Calculated properties

When a Ge dangling bond (backed by three Si) near the interface of SiO2 on relaxed Si0.75Ge0.25(001) (0.5 Å into the Si0.75Ge0.25 from interface 2, total charge 0, reaction: Ge• + H2 → Ge-H + H) is calculated with hybrid DFT (HSE06) (remark: one path at one site in one model; this method missed its lab check), the E(separated products) − E(separated reactants) is 1.25 eV.
When the etch step (*Ge)GeBr3 + F(g) → *Ge• + GeBr3F(g) (F• breaking the last Ge-Ge back bond; once the site has reacted with 2 Br2) on dimer-reconstructed Ge(100)-(2×1) surface with each dimer atom capped by one Br (1.28 nm² surface cell) is calculated with r2SCAN+rVV10 (remark: not checked against measurements; includes the strain of a crowded layer), the initial-state adsorption energy E_ads (negative values indicate binding) is -0.96 eV.
We ran transition-state theory on HSE06-D3(BJ)//r2SCAN+rVV10 with a ωB97M-V cluster correction on the etch step Cl2(g) → Cl (held as an anion, near the surface but with no covalent bond to it) + Cl (on the site's own Si and its neighbour Si), with the surface's Si-Si parted (the first reaction of Cl2 near the Si-Ge back bond of (*Ge)(*Si)(*SiCl)SiCl; Ge in place of one of the site's Si neighbours) on chlorine-passivated Si(100)-2×1 surface with one chlorine atom on each dimer atom (1.18 nm² surface cell) (remark: r2SCAN+rVV10 missed its lab check on barriers; another bond may react more easily) and found that its log10 of the rate of passage through the TS in s⁻¹ per free site from the gas-phase reactant at 1 Torr and 25 °C is -13.0, its log10 of the rate of passage through the TS in s⁻¹ per free site from the gas-phase reactant at 1 Torr and 250 °C is -6.3, its log10 of the rate of passage through the TS in s⁻¹ per free site from the gas-phase reactant at 1 Torr and 600 °C is -2.7, its log10 k (k in s⁻¹, reaction from the adsorbed state, 25 °C) is -5.5 and its log10 k (k in s⁻¹, reaction from the adsorbed state, 250 °C) is 1.9.
When C substituting for O near the a-HfO2/a-InGaZn4O7 interface (0.2 angstroms inside the HfO2 (amorphous) from interface 1) is calculated with TASK (remark: one site in one model; one charge is only metastable; includes a wider rearrangement of the stack; an unsure charge correction; its depth differs with its charge; the same calculation in HSE06 missed its lab check), the thermodynamic transition level ε(+6/+5) relative to the valence band maximum of amorphous InGaZn4O7 is 2.42 eV.
When Mn on Si's site in 3C-SiC (space group F-43m) (net spin 3 μB at charge 0 and 4 μB at charge -1) is calculated with HISS (remark: this method missed its lab check), the (0/−) thermodynamic transition level above the valence band edge is 1.73 eV and the (0/−) thermodynamic transition level below the conduction band edge is 1.02 eV.
We ran DFT (PBEsol) on the band of the rock of CH3 bonded to Ru and Si (the 3rd highest in wavenumber of 3 such; 2 modes per cell) at the reacting site before the step SiMe3* → SiMe2* + Me* (earlier: SiMe3(NMe2) dissociates at its bond to NMe2) on bare Ru(0001) surface (cell area 1.0 nm²) (remark: not checked against measurements) and found that its surface-normal component of the infrared intensity per cell is 0.0 km/mol.
When Bi on Hf's site in HfZrO4 (space group P21) (an ordered alloy) is calculated with r2SCAN with HSE06 band edges (remark: spin-orbit coupling matters here, and is left out; the host's gap may be too narrow; this method missed its lab check), the (+/−) thermodynamic transition level above the valence band edge is 1.95 eV and the (+/−) thermodynamic transition level below the conduction band edge is 3.76 eV.
We ran r2SCAN+rVV10//rev-vdW-DF2 on Al(N(CH3)2)2(Me-amd) adsorbed on Al-terminated Ni2Al3(10-11) (Me-amd: N,N'-dimethylacetamidinate) (remark: the same calculation in rev-vdW-DF2 missed its lab check on binding energies) and found that its Gibbs adsorption energy within the harmonic approximation at 200 °C and 10 Pa is -1.55 eV, its Gibbs adsorption energy within the harmonic approximation at 300 °C and 10 Pa is -1.16 eV and its Gibbs adsorption energy within the harmonic approximation at 400 °C and 10 Pa is -0.78 eV.
We ran DFT (r2SCAN) on a Si-for-Al substitution neighboring a vacant Al site in rhombohedral LaAlO3 (space group R-3c) (charge state -2) and found that its q_Bader(O) for one atom 0.3 Å from the defect center is -1.48 e, its q_Bader(La) for one atom 2.6 Å from the defect center is 2.15 e, its O Bader charge (mean of 2 atoms, 2.6 Å from defect centre) is -1.57 e, its average Bader charge of 2 O atoms 2.7 Å from the defect center (lower-valued of 2 types at that distance) is -1.57 e, its average Bader charge of 2 O atoms 2.7 Å from the defect center (higher-valued of 2 types at that distance) is -1.45 e and its O Bader charge (mean of 2 atoms, 2.9 Å from defect centre) is -1.45 e.
When an O atom (bonded to 2 In and 2 Ga at 1.88 to 2.36 Å) in In-Ga-O in the amorphous phase (In:Ga at. ratio 1:1) (pristine, quenched model 6) is calculated with DFT (r2SCAN) (remark: such values missed their lab check; a learned potential made the glass), the ¹⁷O quadrupolar coupling constant C_Q is 2.94 MHz and the EFG tensor asymmetry is 0.33.
When the gas-phase ligand exchange MoH2Cp2 + SiCl4 = MoHClCp2 + SiHCl3 is calculated with ωB97X-D3(BJ), the first reactant's reacting Mo–H bond length is 1.67 angstrom, the Mayer bond order in reactant 1 of the Mo–H bond involved in the reaction is 0.84, the Hirshfeld charge of Mo in the first reactant is 0.35 e, the Si–Cl bond length (reacting bond, second reactant) is 2.02 angstrom, the Mayer bond order of the reacting Si-Cl bond in the second reactant is 1.25 and the charge on the silicon centre in the second reactant by Hirshfeld partitioning is 0.34 e.
When a surface Si atom (bonded to Si and 2 Ge, and to Ga of the adsorbate; level with the adsorbate-free surface's top heavy atom) beside the adsorbed product of the step Si-H* + GaMe3 → Si-GaMe2* + CH4 on Si0.5Ge0.5(100)-(2×1):H with one H per dimer atom (surface coverage 0.82 nm⁻²) is calculated with r2SCAN on r2SCAN+rVV10 geometries (remark: one random arrangement of the alloy; the product may have lower forms), the ground-state q_Bader(Si) is 0.08 e and the final-state Bader charge of Si, including the core-hole charge is -0.89 e.